{"compound": "cubic BaSrAgBi(110)", "space_group": "F-43m, #216", "system": "11.5 Å thin film", "method": "HSEsol", "theoretical lowest direct bandgap [eV]": 0.551}
{"compound": "monoclinic Co4PdPt2Mn2", "space_group": "C2/m, #12", "method": "HISS", "remark": "doubtful: it includes the strain energy of another functional's geometry", "excess enthalpy over a mechanical mixture of C2/m Co4Pd3Mn2 and C2/m Co4Pt3Mn2 [meV atom⁻¹]": -7.927}
{"compound": "tetragonal Ca2AuGa", "space_group": "P4/mmm, #123", "method": "HSE06", "remark": "doubtful", "mean carrier speed at the Fermi energy [10⁵ m/s]": 6.776}
{"compound": "triclinic RbSbS2", "space_group": "P-1, #2", "system": "neutral vacancy on the Rb sublattice (site 1 of 2), 32-atom supercell", "method": "r2SCAN", "net spin magnetization integrated over the cell [μB]": 1, "maximum atom-resolved spin moment [μB]": 0.195}